Simulation summary

clean monoclinic HfO₂(001), ordered monolayer of the thiol C6HF5S (R-SH → RS* + H*, R = pentafluorophenyl, H* on a surface anion), molecular coverage 3.79 nm⁻², 2 per periodic cell | optB88-vdW on rev-vdW-DF2 geometries (remark: not checked against measurements; the surface may rebuild to a lower form) | reaction energy per molecule (from the uncoated surface and the gas, negative if favourable) -1.94 eV
GaN(0001) partially Cl-terminated, 3 Cl to every 4 top-layer Ga, recoil ejection of GaCl from the surface, GaCl (bridging ligands included) kicked normal to and out of the surface, 3 Ga-N, 1 Ga-Cl and 1 Cl-Ga bonds to the surface, Ga lying 2.12 Å below the top atom, 1.05 nm² lateral cell, 0 K | r2SCAN molecular dynamics (remark: not checked against measurements) | outward kinetic energy left to the GaCl3 once it has escaped (estimated after a recoil of 9.278 eV) 0.69 eV | outward kinetic energy left to the GaCl3 once it has escaped (estimated after a recoil of 10.41 eV) 1.04 eV | outward kinetic energy left to the GaCl3 once it has escaped (estimated after a recoil of 10.98 eV) 1.24 eV
simulation model 2 of a non-crystalline SiO₂ layer over non-crystalline InGaZnO₄, added F atom (bonded to 1 Si at 1.61 Å; 2.1 Å into the amorphous SiO2 from the interface) at an O vacancy with added 2 F (charge 0; 1.8 Å into the amorphous SiO2 from the interface) in a stack | HSE06 (remark: one small model of the interface) | intrinsic-atomic-orbital (IAO) charge of F (ground state) -0.53 e
α-cristobalite SiO2(101) with 4.9 single silanols per nm², reaction O-NbF4* + H2O → O-NbF3(OH)* + HF (co-reactant's ligand exchange; following O-H* + NbF5 → O-NbF4* + HF; the grafted Nb is bonded to one O and one OH of the surface), 1.63 nm² cell | transition-state theory on rev-vdW-DF2//r2SCAN+rVV10 (remark: r2SCAN+rVV10 missed its lab check on barriers; the products lie above the transition state) | log10 of the rate constant of crossing the barrier in s⁻¹ (from the adsorbed state, 400 °C) 6.0
Sn diffusing along the (112̄1)[11̄00] STGB of hcp Ru | RPBE (remark: the same calculation in r2SCAN missed its lab check) | migration barrier of the pair of substitutional Sn and a vacancy on Ru sites (along [1-100]) 1.77 eV | migration barrier of the pair of substitutional Sn and a vacancy on Ru sites (along [11-2-6]) 1.77 eV
perovskite SrZrO₃:Mg,Nb (1 Mg_Zr + 2 Nb_Zr per 8 f.u.), most stable configuration found, fully relaxed, P1̄ symmetry, pseudocubic a ≤ b ≤ c | r2SCAN+rVV10 (remark: this method missed its lab check) | soft-mode frequency along a 89 cm-1 | soft-mode frequency along b 83 cm-1 | soft-mode frequency along c 97 cm-1 | soft-mode share of the ionic permittivity along a 0.10 | soft-mode share of the ionic permittivity along b 0.14 | soft-mode share of the ionic permittivity along c 0.12
perovskite BaTiO₃:Mg,W (1 Mg_Ti + 1 W_Ti per 8 f.u.), lowest-energy ordering found, stress-free Cm structure, pseudocubic setting with a ≤ b ≤ c, clamped single-domain response at 0 K | GGA-PBEsol (remark: the same calculation in r2SCAN+rVV10 missed its lab check; the cell is polar, so this may be a frozen ferroelectric's response) | lowest principal static permittivity 36.1 | middle principal static permittivity 91.0 | highest principal static permittivity 112
Ir(100): cyclo[CCH₂CH₂CHCHCH₂CH₂CH]* → cyclo[CCCH₂CH₂CHCHCH₂CH₂]* + H* | r2SCAN+rVV10//rev-vdW-DF2 (remark: the same calculation in rev-vdW-DF2 missed its lab check) | activation barrier from the adsorbed reactant 0.08 eV
Co_Al at the Al₃Sc(111)//Ru(0001) CSL interface, minimum-energy site, one solute / 0.87 nm², 3:13 surface supercell match, θ = 16.1°, Ru strains 2.7% and 2.7% | r²SCAN (remark: an idealized interface, with no sites tried inside the Ru) | shortest Co-Al distance from the solute 2.73 Å | shortest Co-Sc distance from the solute 2.80 Å | Bader charge of the Co solute -0.98 e | Hirshfeld magnetic moment of the Co solute 1.61 μB | Voronoi volume of the Co solute 16.2 Å³
amorphous In-Ga-Zn-O (In:Ga:Zn = 4:1:1), In atom (bonded to 5 O; 3.04 Å from the defect) at an O vacancy (charge +2; the missing O was bonded to 2 In and 1 Ga; nearest metals Ga at 2.2 Å, In at 2.3 Å, In at 2.4 Å, Zn at 3.0 Å and In at 3.0 Å) | LAK on r2SCAN geometries (remark: such values missed their lab check, which had only other elements; a learned potential made the glass; includes a lasting rearrangement of the glass) | quadrupole coupling C_Q of ¹¹⁵In 235 MHz
alpha-aluminium oxide, Ni_Al center, charge -2, spin 1/2, about C1 symmetry, nucleus: O with 3 Al at 1.78 to 1.86 Å and 1 Ni at 1.98 Å, 1.98 Å from the atom with the most spin | HSE06 | net p spin on the atom (in its PAW sphere) 0.006 electrons
solid Cu2(iPr-amd)2, molecular crystal, sp. gr. C2/c, Z(primitive) = 4 | rev-vdW-DF2 (remark: this method missed its lab check on differences between like compounds; melting and decomposition are ignored; this method overstates metal-organics' vapor pressures, on average over tenfold; a very soft mode may overstate the entropy and pressure; this functional's sublimation energies depend on the pseudopotentials) | log10 of the vapor pressure in Pa (150 °C) 0.5
monoclinic As2Se3 (space group P21/c), Bi on Se's site, on the 4e site with 2 As neighbours at a mean 2.45 Å | HSE06 (remark: not checked against measurements) | zero phonon line (hole capture at charge -1) 1.16 eV | relaxation energy (hole capture at charge -1) 0.14 eV | mean phonon energy (hole capture at charge -1) 21 meV | lower bound on the Huang Rhys factor (hole capture at charge -1) 6.5 | classical barrier to nonradiative capture (hole capture at charge -1) 1.93 eV | emission peak if radiative (hole capture at charge -1) 1.02 eV
a-Co₅₀W₅₀, melt-quench amorphous model, initially aligned spins, no thermal disorder, ρ = ρ↑ρ↓/(ρ↑ + ρ↓) | r2SCAN + Kubo-Greenwood on PBEsol geometries (remark: the same calculation in PBEsol missed its lab check on glasses; spin mixing could raise it; this functional tends to overestimate metals' moments; a learned potential made the glass) | residual resistivity 139 μΩ cm
Mo(110), with half a layer of O in threefold hollows (2×1), one impact of a neutral 15 eV Ar atom, incident along the normal, aimed at a point 0.1 Å from the highest Mo atom, on a line that passes 1.77 Å from O 1.1 Å above the top and 1.78 Å from O 1.1 Å above the top, slab at 0 K, depths below the host's highest atom, negative above it | r2SCAN molecular dynamics (remark: one trajectory, not a mean) | gain in potential energy (at 1.3 fs) -0.03 eV | gain in potential energy (at 8.9 fs) 0.02 eV | gain in potential energy (at 16.6 fs) 0.61 eV | gain in potential energy (at 24.7 fs) 2.88 eV | gain in potential energy (at 36.3 fs) 10.48 eV | gain in potential energy (at 51.4 fs) 3.93 eV
Mo occupying an interfacial Si site in the coincidence-matched Si-terminated CoSi₂(111)/β-Si₃N₄(0001) heterostructure, area per solute 0.49 nm², supercell with 4:1 surface cells, rotation angle 0°, in-plane strains in Si₃N₄ of -1.2% and -1.2% | r²SCAN (remark: this method missed its lab check; an idealized interface, with no sites tried inside the Si3N4; depends on the coverage, as the cell is narrow; the fracture surfaces are metastable) | Rice-Wang change in the work of separation per solute atom (negative if embrittling) (solute on the CoSi2 fracture surface) -0.26 eV | change in the work of separation per area (solute on the CoSi2 fracture surface) -0.09 J/m²
SiC (space group P63mc), interstitial H at the triple Shockley stacking fault (5,3) on (0001), 4H polytype, Zhdanov numbers counted towards the Si face, charge +1 | r2SCAN (VASP) (remark: a relaxation didn't converge) | Bader charge of H (on the lowest site near the fault's middle) 0.1 e | shortest H-C distance (on the lowest site near the fault's middle) 1.114 Å
single oxygen adatom on a bare InAs(110) surface | r2SCAN+rVV10 (remark: the saddle lies beneath the surface; may depend on the cell and k-mesh) | distance to the nearest In atom (at the easiest hop's saddle) 2.12 Å | height above the clean surface's outermost atom (at the easiest hop's saddle) -2.13 Å | Bader charge (at the easiest hop's saddle) -1.18 e | magnitude of its Hirshfeld spin moment (at the easiest hop's saddle) 0.09 μB
platinum monosilicide (PtSi) (space group #62), isolated [010] nanowire with a diameter of 1.35 nm, made, 34-atom Pt₁₇Si₁₇ repeat unit, axial transport at 300 K | PBEsol on rescaled r2SCAN geometries (remark: not checked against measurements) | ballistic conductance 9.12 G₀ | ballistic conductance per cross-sectional area 0.502 ×10¹⁵ S/m² | ratio to the bulk's ballistic conductance per area 1.16 | ratio to the bulk's conductivity (at the same constant relaxation time) 0.742
sinoite (disilicon dinitride oxide), Ni_Si center, charge +1, spin 5/2, about C1 symmetry, nucleus: Si with 1 O at 1.61 Å and 3 N at 1.71 to 1.76 Å, 3.12 Å from the atom with the most spin | r2SCAN on HSE06 geometries | net spin on the atom (in its Voronoi cell) 0.004 electrons
2H-molybdenum(IV) sulfide (space group #194), Re_Mo–Hᵢ center, 2H polytype, at the measured lattice, charge 0, Cs symmetry, local vibrational mode: the highest of 3, mainly a stretch of S-H | GGA-PBEsol | harmonic wavenumber 1925 cm-1
a regular O atom near the interface of Al2O3 on cation-terminated In0.5Ga0.5As(001), 0.6 Å into the amorphous Al2O3 from interface 1, the upper cation-terminated (001) face of In0.5Ga0.5As against Al2O3, total charge +1, reaction: H in a bond of the channel → H on the interface's O | HSE06 + transition-state theory with a kT/h prefactor (remark: one path at one site in one model; the bonds that change differ from those named; not checked against measurements) | log10 of the zero-point-corrected reverse rate per second (at 125 °C) 1.1 | log10 of the zero-point-corrected reverse rate per second (at 400 °C) 6.2
dissociation of adsorbed SiHI₃ into adsorbed SiHI₂ and I on Si/Ti-terminated C54 TiSi₂(131) (a < b < c setting) | rev-vdW-DF2 (remark: it probably has a faster way to split; further bonds break past the saddle) | Si-I distance in the transition state (breaking bond) 2.98 Å | magnitude of the transition state's imaginary frequency (rigid slab) 88 cm-1 | net Bader charge on the adsorbate in the transition state -0.99 e | zero-point correction to the forward barrier -0.02 eV
zinc blende Al0.75Sc0.25N with Zn on 2.08% of the cation sites and Hf on 2.08% of the cation sites, stress-free, one quasi-random Al34Sc12HfZnN48 cell | r²SCAN (remark: not checked against measurements) | lattice constant a 4.512 Å
amorphous GaZnO_x (Ga/Zn = 5/1), O atom (of a hydroxyl; neighbours Ga at 1.84 Å (which has 4 O), Zn at 2.08 Å (4 O); H at 0.981 Å; 0.98 Å from the defect) at interstitial H (charge +1; as a hydroxyl; nearest metals Ga at 2.4 Å, Zn at 2.5 Å, Ga at 3.0 Å, Ga at 3.1 Å and Ga at 3.2 Å), broadening width 1 eV, energies corrected to reproduce the experimental peak in ZnO | r2SCAN with half a core hole (remark: not checked against measurements; a learned potential made the glass) | peak cross-section of the O K-edge absorption (1st of 3 peaks) 0.82 Mb | peak cross-section of the O K-edge absorption (2nd of 3 peaks) 1.72 Mb | peak cross-section of the O K-edge absorption (3rd of 3 peaks) 0.82 Mb
RhCl(CO)2 adsorbed on Rh(211) precovered with 10.3 B per nm², 1.07 nm² cell | optB88-vdW//rev-vdW-DF2 (remark: the same calculation in rev-vdW-DF2 missed its lab check on clean surfaces; it may split as it lands) | adsorption energy (negative if bound) -3.99 eV
the aqueous cleavage of the Ga-As bond of GaCl2(H2O)-AsH2 (a cluster model of GaAs) by OH⁻, 3 further explicit waters, etchant at 1 mol/L, an alternative to the lowest path found, hydrolysis | r2SCAN-D4/SMD//B3LYP-D4 (remark: this method missed its lab check; the metal has fewer neighbors than in many solids, so may react far more easily than its film; the metal may hold too few waters; ωB97M-V's barriers on metals are below measured ones) | Gibbs energy barrier at 25 °C (largest rise from the reactants or any minimum reached first) 107.2 kJ/mol
thermal ALD of MoSi2 on Si-terminated hexagonal MoSi2(10-11) from MoF5, then SiH3N(CH3)2, doses: 10 Pa for 2 s then 100 Pa for 10 s, with 5 s purges | a mean-field microkinetic model on rev-vdW-DF2 (worse than guessing on published processes) (remark: this model missed its lab check; saturation is unsure, as dense layers rebuild the surface; no growth of MoSi2, with solid Mo2N favoured; that may be false, as this functional puts deposition too far uphill; not yet steady; a gap in growth may be false, as a full layer can jam in the model) | net Mo growth per cycle (300 °C) 0.14 atoms/nm² | net Si growth per cycle (300 °C) 0.00 atoms/nm²
perovskite BaTiO3 with 2 Pb for Ba in 8 formula units, one quasi-random cell, stress-free, space group Cm, pseudocubic axes a ≤ b ≤ c | LDA (remark: not checked against measurements; the cell is polar, so this may be a frozen ferroelectric's response; includes local shifts around the defects) | ionic polarization from formal charges 22.7 μC/cm²
Ta_Al defect in the topmost plane of the Al-terminated (100) surface of NiAl | BEEF-vdW on rescaled rev-vdW-DF2 geometries (remark: the same calculation in rev-vdW-DF2 missed its lab check on pure metals; the clean slab may be magnetic) | substitution energy (Ta taken from solid Ta, Al returned to solid Al) 1.58 eV
the reaction CH2CHCHC* → CHCHCHC* + H* on Pt(111) | harmonic transition-state theory on optB88-vdW//rev-vdW-DF2 (remark: the same calculation in rev-vdW-DF2 missed its lab check on barriers) | log10 of the forward rate constant in s⁻¹ (200 °C) 6.4 | log10 of the forward rate constant in s⁻¹ (300 °C) 7.7 | log10 of the forward rate constant in s⁻¹ (400 °C) 8.6 | log10 of the backward rate constant in s⁻¹ (300 °C, per site at unit coverages) 8.2
bilayer of GaSe-type GaInS2 (S-Ga-In-S from the bottom) on GaSe-type GaInS2 (S-In-Ga-S from the bottom) with its upper layer shifted 5/12 of the cell's long diagonal from AbbA AccA stacking, sites lettered from the bottom, anions in capitals, AbbA BaaB is at 1/3 | r2SCAN+rVV10 (remark: not checked against measurements) | energy relative to AbbA BaaB stacking 9.11 meV per unit cell | interlayer spacing between the facing atomic planes 3.212 Å